Computed values

tetragonal MnGaAl2 (space group I4/mmm, tetragonal) by HSE → calculated band-gap energy 0.00 eV
Hg3TeSe2 (space group Cmc21), -2% uniaxial strain along [001] by LDA → calculated band-gap energy 0.00 eV
rhombohedral Cu8SF6 (space group R-3, rhombohedral) by HSE → calculated band-gap energy 1.11 eV
trigonal AgLi2IrH6 (space group P-3m1, trigonal), biaxial ε∥ = +1%, (0001) plane by HSE → calculated band-gap energy 3.18 eV